DFT results

rev-vdW-DF2 gives the transition state of nitrogen in-diffusion at the (111) surface of rhodium (weakest-bound atom of a 5.3 atoms/nm² N adlayer (3 per supercell), between its preferred adsorption site and its preferred subsurface site in the top 2.15 Å, others still adsorbed) a frozen-host vibration frequency of the nitrogen atom for the softer of its two modes transverse to the path of 552 1/cm and a higher frequency of the two N modes orthogonal to the reaction coordinate in a rigid host of 805 1/cm.

rev-vdW-DF2 gives a subsurface N interstitial at the Mo(321) stepped surface (1.8 × 10¹⁴ N atoms/cm², most stable position down to a depth of 2.15 Å) a frequency ν of the softest of the three localized N modes with the host held fixed of 398 1/cm, a second lowest of the three N normal-mode frequencies in a rigid host of 435 1/cm and a frequency ν of the stiffest of the three localized N modes with the host held fixed of 718 1/cm.

rev-vdW-DF2 predicts that subsurface interstitial N under the Al-terminated θ-CuAl2(001) surface (the most weakly bound atom of an adsorbed layer of 9.6 N atoms/nm² (7 per cell), with the others left on the surface, most stable site up to 2.15 Å deep) (remark: the layer reconstructs the surface, and other reconstructions may be lower; a whole plane shifted sideways, so it may depend on the slab's size; metastable, as a structure with another adatom moved lies lower) has a frequency ν of the softest of the three localized N modes with the host held fixed of 444 1/cm, a second lowest of the three N normal-mode frequencies in a rigid host of 522 1/cm and a frequency ν of the stiffest of the three localized N modes with the host held fixed of 596 1/cm.

rev-vdW-DF2 predicts that the transition state of nitrogen in-diffusion at the (100) surface of iridium (between the most stable absorbed states of N at depths ≤ 2.15 Å and 2.15–4.3 Å, at 1.7 atoms/nm²) (remark: the real surface reconstructs, unlike this one; the saddle leads to a state with a displaced host atom) has a frozen-host vibration frequency of the nitrogen atom for the softer of its two modes transverse to the path of 557 1/cm and a higher frequency of the two N modes orthogonal to the reaction coordinate in a rigid host of 643 1/cm.